LDA predicts that the CoNi<sub>2</sub>Cu(1 1 0) surface in P4mm, #99 (7.1-Å-thick slab) has a density of states within about 0.2 eV of the Fermi level of 1.451 states/eV per atom, a spin polarisation near the Fermi level of -72.73 % and a largest spin moment on one atom of 1.818 μB.
PBEsol gives the Co<sub>2</sub>ZrSi<sub>2</sub>(1 0 0) surface in I4/mmm, #139 (3.7-Å-thick slab) a density of states within about 0.2 eV of the Fermi level of 0.923 states/eV per atom.
PBEsol gives the alpha′-CoFe(1 1 0) surface (11.9-Å-thick slab) a density of states within about 0.2 eV of the Fermi level of 0.682 states/eV per atom, a spin polarisation near the Fermi level of -52.08 % and a largest spin moment on one atom of 2.832 μB.
PBE predicts that the ScNbSi<sub>4</sub>(0 1 0) surface in Amm2, #38 (7.3-Å-thick slab) has a density of states within about 0.2 eV of the Fermi level of 0.648 states/eV per atom.
BLYP gives the monoclinic Nb<sub>6</sub>C<sub>5</sub>(1 1 0) surface (13.5-Å-thick slab) a density of states within about 0.2 eV of the Fermi level of 0.435 states/eV per atom.
PBE+D3(BJ) gives a sheet of LaZrBr2 in R3m (1 layer) a density of states within about 0.2 eV of the Fermi level of 1.147 states/eV per atom.
PBE gives the (0001) surface of α-Zr in P63/mmc (7.8 Å film) a density of states within about 0.2 eV of the Fermi level of 1.761 states/eV per atom.
PBEsol predicts that the costibite CoSbS(1 0 0) surface (8.9-Å-thick slab) has a density of states within about 0.2 eV of the Fermi level of 0.694 states/eV per atom.